First-principles data

[r²SCAN] Sc3Ge2 [Pnma] (remark: the magnetic order is undecided): largest atomic magnetic moment = 0.23 Bohr magnetons, magnetization = 0.10 T, absolute value of the spin polarization at EF = 29 %, magnetic energy difference ΔE = E_other − EFM (lowest-energy other order) = 0.0 meV per magnetic atom
[HSE06] La8Zr5Tc3O28 [R-3m]: calculated band gap = 3.0 eV
[r²SCAN] WGa [Fd-3m]: net spin moment = 0.0 μB per atom
[r²SCAN] La2Be2GeSi [Imm2], (112) face: surface energy σ = 1.1 J/m²
[r²SCAN] CoPd5Ge3 [R3m]: largest atomic magnetic moment = 1.45 Bohr magnetons, magnetization = 0.12 T, absolute value of the spin polarization at EF = 26 %, magnetic energy difference ΔE = E_other − EFM (lowest-energy other order) = 8 meV per magnetic atom
[r²SCAN] CaMo [P2_1/m]: volume per atom = 29 Å3/atom
[r2SCAN+U] Zn8Fe2O11 [P2]: net spin moment = 0.0 μB per atom
[derived from the RPA on the volume (on r2SCAN's orbitals)] CaCo2AlSi2 [Pmm2]: density calculated in the random-phase approximation = 4.32 g cm⁻³